Calculated properties

r2SCAN gives Ta11Au2C9 (space group R3m) a bulk modulus B of 280 GPa.
r2SCAN+rVV10 predicts that BaMg2Sb2 (space group P-3m1) has a bulk modulus B of 41 GPa.
r2SCAN gives WN2 (space group P6_3/mmc) a bulk modulus B of 378 GPa.
r2SCAN predicts that ScRhZnAl (space group F-43m) has a bulk modulus B of 135 GPa.